Simulation summary

Crystal	Symmetry	Case	Theory	Remark	Result
Ti4GeC2Bi	P-6m2	-	WC	-	density of electronic states g(E) within roughly 0.4 eV on either side of the Fermi level 0.617 states/eV per atom
Au1 Zn1 Zr2	No. 139	neutral point defect Zr_i, 32-atom supercell	r2SCAN meta-GGA	-	density of electronic states g(E) within roughly 0.4 eV on either side of the Fermi level 0.815 states/eV per atom
Ag1 Gd1 Si1	No. 189	-	HSEsol	-	density of electronic states g(E) within roughly 0.4 eV on either side of the Fermi level 0.140 states/eV per atom; spin polarization P close to the Fermi level 4.77 %; maximum spin magnetic moment on a single atom 7.085 μB
Al2 Co4 Cr1 Fe1	No. 166	-	DFT (PBEsol)	doubtful	density of electronic states g(E) within roughly 0.4 eV on either side of the Fermi level 0.691 states/eV per atom; spin polarization P close to the Fermi level 62.53 %